| Crystal | Space group | Theory | Remark | Result |
|---|---|---|---|---|
| tetragonal CsAuBr3 perovskite | I4/mmm | HSE06+SOC | - | intrinsic electron or hole concentration at 600 K 6.9e+16 cm^-3; intrinsic electron or hole concentration at 900 K 1.3e+18 cm^-3 |
| ordered Hg0.5Zn0.5Se | Pmn2_1 | HSE06+SOC | - | intrinsic electron or hole concentration at 600 K 3.5e+15 cm^-3; intrinsic electron or hole concentration at 900 K 1e+17 cm^-3 |
| Y3In3TiS8 | R-3m | r²SCAN+SOC | The undoped crystal's own electrons and holes change the coefficient by 10 μV/K or more up to 10¹⁹ per cm³ at 300 K, up to 10¹⁹ at 600 K and up to 10²⁰ at 900 K, and the second set's often at heavier doping and lower temperature too. Those values hang on the gap, and on giving electrons and holes the same relaxation time. r2SCAN usually makes a gap too narrow. HSE06 gives these bands a gap of 0.30 eV | intrinsic electron or hole concentration at 300 K 8.7e+18 cm^-3; intrinsic electron or hole concentration at 600 K 3e+19 cm^-3; intrinsic electron or hole concentration at 900 K 6.4e+19 cm^-3 |
| SrSnTe2 | P4/mmm | HSE06+SOC | - | intrinsic electron or hole concentration at 300 K 1.1e+14 cm^-3; intrinsic electron or hole concentration at 600 K 4.9e+16 cm^-3; intrinsic electron or hole concentration at 900 K 6.8e+17 cm^-3 |
| CdZnO2 | P-4m2 | r²SCAN+SOC | The undoped crystal's own electrons and holes change the coefficient by 10 μV/K or more up to 10¹⁹ per cm³ at 600 K and up to 10²⁰ at 900 K, and the second set's often at heavier doping and lower temperature too. Those values, of which some even have their sign reversed, hang on the gap, and on giving electrons and holes the same relaxation time. r2SCAN usually makes a gap too narrow. HSE06 gives these bands a gap of 1.44 eV | intrinsic electron or hole concentration at 300 K 7.5e+15 cm^-3; intrinsic electron or hole concentration at 600 K 8.5e+17 cm^-3; intrinsic electron or hole concentration at 900 K 5.5e+18 cm^-3 |
| CaBi2O4 | Imma | r²SCAN+SOC | - | intrinsic electron or hole concentration at 900 K 3.4e+16 cm^-3 |
| Ag2AuAlF6 | C2/m | r²SCAN+SOC | - | intrinsic electron or hole concentration at 900 K 9.6e+15 cm^-3 |
| Cs2AgBiCl6 double perovskite | Fm-3m | r²SCAN+SOC | - | intrinsic electron or hole concentration at 900 K 3.9e+15 cm^-3 |
| NaBeSb | P6_3/mmc | r²SCAN+SOC | The undoped crystal's own electrons and holes change the coefficient by 10 μV/K or more up to 10¹⁸ per cm³ at 900 K, and the second set's often at heavier doping and lower temperature too. Those values hang on the gap, and on giving electrons and holes the same relaxation time. r2SCAN usually makes a gap too narrow. HSE06 gives these bands a gap of 1.28 eV | intrinsic electron or hole concentration at 600 K 4.6e+15 cm^-3; intrinsic electron or hole concentration at 900 K 2.5e+17 cm^-3 |
| AsTeS2 | P1 | HSE06+SOC | - | intrinsic electron or hole concentration at 900 K 2.1e+16 cm^-3 |
| Ba2SrBN3 | P4/mmm | r²SCAN+SOC | The undoped crystal's own electrons and holes change the coefficient by 10 μV/K or more up to 10¹⁸ per cm³ at 900 K, and the second set's often at heavier doping and lower temperature too. Those values hang on the gap, and on giving electrons and holes the same relaxation time. r2SCAN usually makes a gap too narrow. HSE06 gives these bands a gap of 1.80 eV | intrinsic electron or hole concentration at 600 K 1.6e+15 cm^-3; intrinsic electron or hole concentration at 900 K 1.3e+17 cm^-3 |
| BaSrMgAsP | Cmc2_1 | r²SCAN+SOC | - | intrinsic electron or hole concentration at 600 K 1.8e+14 cm^-3; intrinsic electron or hole concentration at 900 K 2.5e+16 cm^-3 |
| β-CdUO4 | - | r²SCAN+SOC | The holes are so heavy that they may hop rather than move in bands, which the calculation assumes | intrinsic electron or hole concentration at 900 K 1.8e+16 cm^-3 |
| Ir3Ge7 | Im-3m | HSE06+SOC | - | intrinsic electron or hole concentration at 300 K 1.5e+20 cm^-3; intrinsic electron or hole concentration at 600 K 1.9e+20 cm^-3; intrinsic electron or hole concentration at 900 K 2.6e+20 cm^-3 |
| MgCdTe2 | P3m1 | HSE06+SOC | - | intrinsic electron or hole concentration at 900 K 9.7e+15 cm^-3 |
| GeS | P21/m | r²SCAN+SOC | The undoped crystal's own electrons and holes change the coefficient by 10 μV/K or more up to 10¹⁹ per cm³ at 600 K and up to 10¹⁹ at 900 K, and the second set's often at heavier doping and lower temperature too. Those values hang on the gap, and on giving electrons and holes the same relaxation time. r2SCAN usually makes a gap too narrow. HSE06 gives these bands a gap of 0.47 eV | intrinsic electron or hole concentration at 300 K 5.5e+16 cm^-3; intrinsic electron or hole concentration at 600 K 1.6e+18 cm^-3; intrinsic electron or hole concentration at 900 K 7e+18 cm^-3 |